- RaSi [Cmcm]: r2SCAN meta-GGA density 6.20 g/cm³, energy above competing phases 4 meV/atom, cohesive energy 3.41 eV/atom, states at Fermi level 0.26 per eV per atom
- CuInSn2P4 [I-4], temperature: 300: r2SCAN meta-GGA share of the heat-carrying phonons' scattering that is by four-phonon collisions at 300 K by the Boltzmann equation in r2SCAN 17 %, free path beyond which half of the heat is carried at 300 K by the Boltzmann equation in r2SCAN 329.0 nm